Calculated properties

Task: estimate the r2SCAN+rVV10 result for monoclinic (P21/c) ZrO2 with Sn on 6.25% of the cation sites (clamped to the polar phase's (111) plane at +2% biaxial strain, in its own lowest orientation, one quasi-random Zr30Sn2O64 cell) (remark: not checked against measurements).
Answer: shortest edge of the pseudocubic cell 4.975 Å, middle edge of the pseudocubic cell 5.137 Å and longest edge of the pseudocubic cell 5.334 Å

Task: estimate the DFT (PBEsol) result for ZrO2:Y,V (6.25 and 6.25 cat%, respectively) in the monoclinic P21/c phase (stress-free, one quasi-random Zr28Y2V2O64 cell) (remark: not checked against measurements).
Answer: shortest edge of the pseudocubic cell 5.121 Å, middle edge of the pseudocubic cell 5.189 Å and longest edge of the pseudocubic cell 5.336 Å